Zn$_{2}$La$_{2}$O$_{5}$ in Pnma, no. 62, neutral oxygen-site vacancy (V$_{\mathrm{O}}$)
functional: r²SCAN
change in total cell magnetization due to one vacancy: 0.00 Bohr magnetons

Bi$_{2}$SrTe$_{4}$ in Pnma, no. 62, neutral bismuth-site vacancy (V$_{\mathrm{Bi}}$)
functional: r²SCAN
change in total cell magnetization due to one vacancy: 0.00 Bohr magnetons

GaLaBaO$_{4}$ in P2$_{1}$2$_{1}$2$_{1}$, no. 19, neutral oxygen-site vacancy (V$_{\mathrm{O}}$)
functional: r²SCAN
change in total cell magnetization due to one vacancy: 0.00 Bohr magnetons

orthorhombic MgGeN2 in Pna21, neutral N vacancy
functional: r²SCAN
change in total cell magnetization due to one vacancy: 1 Bohr magnetons

GaV$_{4}$C$_{3}$ in P6$_{3}$/mmc, no. 194, neutral carbon-site vacancy (v$_{\mathrm{C}}$)
functional: r²SCAN
change in total cell magnetization due to one vacancy: 0.00 Bohr magnetons

Mg$_{3}$N$_{2}$ in Ia$\bar{3}$, no. 206, neutral nitrogen-site vacancy (V$_{\mathrm{N}}$)
functional: r²SCAN+rVV10
remark: unsure
change in total cell magnetization due to one vacancy: 0.00 Bohr magnetons

CaIrO3 in Pnma, neutral O vacancy
functional: r²SCAN
change in total cell magnetization due to one vacancy: 0.15 Bohr magnetons

Zn2CoTeO6 in C2/c, neutral O vacancy
functional: r²SCAN+U
change in total cell magnetization due to one vacancy: 0.00 Bohr magnetons